First-principles data

## pristine W(110), ordered monolayer of the phosphonic acid C12H27O3P (R-PO(OH)2 → RPO3* + H2, R = dodecyl), 3.54 molecules per nm², 1 per cell
optB88-vdW on rev-vdW-DF2 geometries results
remark: not checked against measurements; noisy by about 0.05 eV
work function of the surface without the monolayer: 5.06 eV

## low-density non-crystalline InGaZnO4 (mass density 4.75 g/cm³), In atom (bonded to 5 O; to 6 O without the defect; 2.14 Å from the defect) at an O vacancy (charge 0; the missing O was bonded to 1 In, 2 Ga and 1 Zn; nearest metals Ga at 1.6 Å, In at 2.1 Å, Ga at 2.2 Å, Zn at 2.5 Å and Ga at 2.9 Å)
HSE06 on r²SCAN geometries results
remark: such values missed their lab check, which had only other elements; a learned potential made the glass
¹¹⁵In NMR quadrupolar coupling parameter C_Q: -180 MHz

## bare (0001) surface of α-Al2O3, Cl atom (in CH3Cl2Si; bonded to Si, and to Al of the surface) of reacted SiMeCl3 (split into CH3Cl2Si (on Al and O) and Cl (on Al)), coverage 0.73 per nm²
HSE06 ΔSCF on r²SCAN+rVV10 geometries results
remark: not checked against measurements; other products may be lower
core-level Cl 2p3/2 binding-energy shift (relative to Cl bonded to Si in gaseous SiMeCl3): -0.68 eV

## gas-phase dissociation Mg(NH2)(NEt2) → Mg(NEt2) + NH2
PBE0-D3(BJ)//ωB97X-D3(BJ) results
remark: not checked against measurements
BDE(0 K): 3.43 eV

## tetragonal HfO2, Hf-site Na (NaHf)
r²SCAN with HSE06 band edges results
remark: the host's gap may be too narrow; the carriers probably lie mostly on the host's atoms
transition level ε(-/3-) measured from the VBM: 1.47 eV
transition level ε(-/3-) measured down from the CBM: 4.90 eV

## perovskite LaAlO3, (110) film at 0% biaxial strain, space group R-3c, pseudocubic axes a ≤ b
r²SCAN+rVV10 results
remark: not checked against measurements; its symmetry isn't settled
unit-cell dimension a: 3.779 Å
cell parameter along the b axis: 3.779 Å
lattice constant c: 3.781 Å
volume per formula unit: 54.00 Å³
average inter-octahedral bond angle at the shared anions: 171.0 degrees
maximum angular distortion of the unit cell from 90°: 0.1 degrees

## amorphous SiO2 with 4.1 OH per nm², MoO2Cl2 adsorbed on a full inhibitor layer of ethanol (bound by EtOH + OH* → C2H5O* + H2O; 3.4 per nm²), 1.45 nm² cell
ωB97M-V//r²SCAN+rVV10 results
remark: not checked against measurements; one patch of a glass that a learned potential made; the slab has a lower form
molecular ΔE_ads (negative for binding): -0.62 eV

## wurtzite GaN with Be on 8.33% of the cation sites and Ti on 8.33% of the cation sites, stress-free, one quasi-random Ga40Be4Ti4N48 cell, single domain
PBEsol results
remark: not checked against measurements
elastic constant C11: 328 GPa
elastic constant C12: 128 GPa
elastic constant C13: 101 GPa
elastic constant C33: 350 GPa
elastic constant C44: 86 GPa